Calculations on Mo3S4Te2 (#8) with MACE-MPA-0+D3(BJ) (machine-learned potential) (remark: without LO-TO splitting) yield a highest-frequency Γ mode without LO–TO splitting of 419 cm-1. Calculations on the (10-10) facet of Re2N (#194) (9.9 Å thick film) with revPBE yield a computed electronic band gap of 0.00 eV. With hybrid DFT (HSE06), we obtain for the (100) surface of Si5C3Ge2 (C2) (15.3 Å film) (remark: doubtful: the cells may differ in a second way, such as a distortion that only some of them made, so their differences needn't come from the stated change) a computed lowest direct band-gap energy E_dir of 0.942 eV. Calculations on a sheet of ordered WSe1.5Te0.5 (#12) (2-layer) with r2SCAN+D3(BJ) yield an electron affinity (EA) of 3.98 eV. Calculations on Ti2Al5 (#166) with DFT-PBEsol yield a density of states N(E) averaged over approximately EF ± 0.4 eV of 0.653 states/eV per atom. Calculations on a sheet of BiSbSeTe2 with DFT-PBEsol yield a computed electronic band gap of 0.64 eV. With HSE06@PBE, we obtain for CaBe2As2 (#12) a computed electronic band gap of 1.36 eV. Calculations on the (100) facet of RuNiSi2 (#31) (4.5 Å thick film) with DFT-PBEsol yield a vacuum work function of 4.78 eV. Calculations on ordered Mg0.5Zn0.5S0.5Se0.5 (#156) with DFT-PBEsol yield a maximum zone-centre phonon frequency ω_max of the modelled cell of 357.3 cm-1. With hybrid DFT (HSE06), we obtain for the (010) facet of ZrSiN2O (#9) (8.6 Å thick film) a computed electronic band gap of 3.67 eV. Calculations on a neutral Zn vacancy (next to 3 S and 1 Se) in Zn3SSeTe (P3m1) (36-atom cell) with DFT (r2SCAN) (remark: doubtful: the moment doesn't fit the electron count, so bands are partly filled on this k-mesh) yield a total spin moment per cell of 1.189 μ_B and a maximum site-projected spin moment of 0.169 μ_B. With MACE-MPA-0 (machine-learned potential), we obtain for the (001) facet of AlTaO4 (#12) (12.3 Å thick film) a γ_surf of 0.77 J/m^2. With DFT (LDA), we obtain for the (10-10) facet of Ag3In (#164) (5.2 Å thick film) a γ_surf of 0.91 J/m^2. With HSE06@PBE, we obtain for SnSi4C5 (I-4m2) a computed widest DOS gap near the Fermi level EF of 1.957 eV and a computed HOMO-LUMO gap of 1.957 eV. With PET-OMat-S (machine-learned potential), we obtain for the (111) surface of fluorite-type SrCl2 (Fm-3m) (8.0 Å film) a γ_surf of 0.17 J/m^2. Calculations on the (10-10) facet of Ta2NbN3 (#189) (4.5 Å thick film) with DFT-PBEsol yield a density of states N(E) averaged over approximately EF ± 0.2 eV of 0.969 states/eV per atom.